DFT results

| crystal | functional | remark | result |
|---|---|---|---|
| ScTaO4 on a GaAs substrate | r2SCAN with hybrid band edges | a learned potential made the glass; this method failed its lab check | electron injection barrier 1.449 eV; hole injection barrier 3.064 eV |
| P63/mmc TiSe(10-10) on P3121 Te(10-10) | r2SCAN+rVV10 with HSE06 band edges | this method failed a lab check: a barrier's change between two metals on one substrate | n-type Schottky barrier height 0.34 eV; p-type Schottky barrier height 0.07 eV |
| C2/m Ni3Sn4 (100) contact to P6_3mc GaN (10-10) | r2SCAN+rVV10 with HSE06 band edges | this method failed a lab check: a barrier's change between two metals on one substrate | n-type Schottky barrier height 1.46 eV; p-type Schottky barrier height 1.73 eV |
| GdSi2 on Si(001), with segregated Pt | r2SCAN with HSE06 band edges | this method failed its lab check; 4f levels left out | n-type Schottky barrier height 0.38 eV; p-type Schottky barrier height 0.74 eV |
| GdSi2/SiGe (110) | r2SCAN with HSE06 band edges | 4f levels left out | n-type Schottky barrier height 0.91 eV; p-type Schottky barrier height 0.12 eV |
| V3B2/AlGaN2 (10-10) | r2SCAN with HSE06 band edges | this method failed its lab check | n-type Schottky barrier height 1.72 eV; p-type Schottky barrier height 2.46 eV |
| TaPd2/GaAs (110) | r2SCAN with HSE06 band edges | this method failed its lab check | n-type Schottky barrier height 0.57 eV; p-type Schottky barrier height 0.65 eV |
| Be/CdTe (001) | r2SCAN with HSE06 band edges | this method failed a lab check: a barrier's change between two contacts on one III–V crystal; this method failed a lab check: a barrier's change between two nitrides or other such compounds on Si or Ge | n-type Schottky barrier height 0.47 eV; p-type Schottky barrier height 0.77 eV |
| Yb3Si5/GaN (0001) | r2SCAN with HSE06 band edges | this method failed its lab check | n-type Schottky barrier height 0.68 eV; p-type Schottky barrier height 2.47 eV |
| Ta0.8Y0.2O2.3 on a ML WS2 substrate | r2SCAN with hybrid band edges | a learned potential made the glass; this method failed its lab check | electron injection barrier 1.006 eV; hole injection barrier 2.474 eV |
| Ni2Ga3/AlN (0001) | r2SCAN with HSE06 band edges | this method failed its lab check | n-type Schottky barrier height 2.44 eV; p-type Schottky barrier height 3.17 eV |
| Na(110) on LaAlO3(11−20) (rhombohedral perovskite structure) | r2SCAN+rVV10 with HSE06 band edges | - | n-type Schottky barrier height 0.67 eV |
| Pt3Zn/β-Ga2O3 (100) | r2SCAN with HSE06 band edges | this method failed its lab check | n-type Schottky barrier height 0.68 eV; p-type Schottky barrier height 3.50 eV |
| P-3m1 Ta2C (0001) contact to P6_3/mmc MoTe2 (0001) | r2SCAN+rVV10 with HSE06 band edges | this method failed a lab check: a barrier's change between two metals on one substrate | n-type Schottky barrier height 0.41 eV; p-type Schottky barrier height 0.80 eV |
| Fm-3m LaTe(100) on Pc Ag2ZnSiS4(010) | r2SCAN+rVV10 with HSE06 band edges | this method failed a lab check: a barrier's change between two metals on one substrate | n-type Schottky barrier height 0.43 eV; p-type Schottky barrier height 2.55 eV |
| Os (10-10)–ML MoSe2 interface | r2SCAN+rVV10 with HSE06 band edges | this method failed a lab check: a barrier's change between two contacts, against spectra | n-type Schottky barrier height 0.829 eV; p-type Schottky barrier height 0.976 eV |
| Hf5Ge3/ZnSe (001) | r2SCAN with HSE06 band edges | this method failed its lab check | n-type Schottky barrier height 0.84 eV; p-type Schottky barrier height 1.45 eV |
| Pnma CoB(001) on P-3m1 ZrSe2(0001) | r2SCAN+rVV10 with HSE06 band edges | this method failed a lab check: a barrier's change between two metals on one substrate | n-type Schottky barrier height 0.16 eV; p-type Schottky barrier height 0.68 eV |
| P4/mmm FePt (100) contact to C2/m Lu2Si2O7 (110) | r2SCAN+rVV10 with HSE06 band edges | this method failed a lab check: a barrier's change between two metals on one substrate | n-type Schottky barrier height 1.67 eV; p-type Schottky barrier height 5.06 eV |
| LuSi/Si (100), with Ge segregation | r2SCAN with HSE06 band edges | this method failed its lab check | n-type Schottky barrier height 0.29 eV; p-type Schottky barrier height 0.83 eV |
| HfPt3/4H-SiC (000-1) | r2SCAN with HSE06 band edges | this method failed its lab check | n-type Schottky barrier height 1.46 eV; p-type Schottky barrier height 1.67 eV |
| Sn (101)–ML MoSe2 interface | r2SCAN+rVV10 with HSE06 band edges | this method failed a lab check: a barrier's change between two contacts, against spectra | n-type Schottky barrier height 0.774 eV; p-type Schottky barrier height 1.031 eV |
| Sc5Si3 on Si(001), with segregated P | r2SCAN with HSE06 band edges | this method failed its lab check | n-type Schottky barrier height 0.17 eV; p-type Schottky barrier height 0.95 eV |
| ScRu/Si (100) | r2SCAN with HSE06 band edges | this method failed its lab check | n-type Schottky barrier height 0.26 eV; p-type Schottky barrier height 0.86 eV |